Simulation summary

* CdZnTe₂(112̄0) surface [R3m, no. 160], 8.8 Å thick film: PBEsol+D3(BJ) (remark: doubtful: it includes the strain energy of another functional's geometry) surface energy 0.52 J/m²
* rock-salt scandium monosulphide(110) surface [Fm3̄m, no. 225], 14.6 Å thick film: BLYP surface energy 0.80 J/m²